| compound | symmetry | case | functional | result |
|---|---|---|---|---|
| BiSb$_{3}$Se$_{2}$Te$_{4}$ | Cm | - | PET-OMat-S (machine-learned potential) | mean atomic volume 33.6 Å^3/atom |
| YScO$_{3}$ | R3c | (11$\bar{2}$0) slab, 8.3 Å thin film | DFT (PBEsol) | avg. NN distance r$_{NN}$ 2.077 Å; height difference between the highest and lowest nuclei in the film 7.077 Å; minimum distance between any two atoms 1.991 Å |
| GaCCl | P-3m1 | sheet, 2 layers | DFT-LDA | DOS near E$_{F}$ (about ±0.2 eV) 0.120 states/eV per atom |
| HfZr$_{2}$S$_{6}$ | - | two-dimensional crystal | r2SCAN meta-GGA | calculated electronic band gap 1.60 eV |
| Ge$_{2}$Sb$_{2}$Se$_{5}$ | P$\bar{3}$m1 | - | HSE06@PBE | calculated electronic band gap 0.47 eV |
| MgHfN$_{2}$ | I$\bar{4}$2d | (1 1 0) slab, 8.6 Å thin film | DFT (PBEsol) | IP 4.00 eV |
| CoAg | P$\bar{6}$m2 | (11$\bar{2}$0) slab, 5.4 Å thin film | DFT-LDA | work function Φ 4.61 eV |
| PtNi$_{3}$Al$_{4}$ | Cmmm | (1 0 0) slab, 11.6 Å thin film | r2SCAN meta-GGA | DOS near E$_{F}$ (about ±0.2 eV) 0.466 states/eV per atom |